{"compound": "V_O near the SiO₂/GaN interface on the polar faces of GaN", "system": "6.1 Å into the amorphous SiO2 from interface 1, the Ga face, (0001), of GaN against SiO2, total charge 0, reaction: Si-Si + a free H atom → Si• + H-Si, or a bridge of H", "method": "HISS + transition-state theory with a kT/h prefactor", "remark": "one path at one site in one model; not checked against measurements", "log10 kr (s⁻¹, ZPE-corrected, T = 125 °C)": -13.0, "log10 kr (s⁻¹, ZPE-corrected, T = 400 °C)": -2.2}
{"compound": "O vacancy in the near-interface region of SiO₂ on polar-face 4H-SiC", "system": "5.2 Å into the amorphous SiO2 from interface 1, the Si face, (0001), of 4H-SiC against SiO2, total charge 0, reaction: Si-Si + a free H atom → Si• + H-Si, or a bridge of H", "method": "r2SCAN + transition-state theory with a kT/h prefactor", "remark": "one path at one site in one model; more than one step, with one saddle converged; not checked against measurements", "log10 kr (s⁻¹, ZPE-corrected, T = 125 °C)": -9.3, "log10 kr (s⁻¹, ZPE-corrected, T = 400 °C)": 0.0}
{"compound": "an O vacancy near the interface of Al2O3 on In-terminated InP(001)", "system": "0.1 Å into the amorphous Al2O3 from interface 1, the upper cation-terminated (001) face of InP against Al2O3, total charge +2, reaction: H in the O vacancy + H on a nearby anion → the vacancy + H2", "method": "HSE06 + transition-state theory with a kT/h prefactor", "remark": "one path at one site in one model; not checked against measurements", "log10 kr (s⁻¹, ZPE-corrected, T = 125 °C)": 2.8, "log10 kr (s⁻¹, ZPE-corrected, T = 400 °C)": 7.1}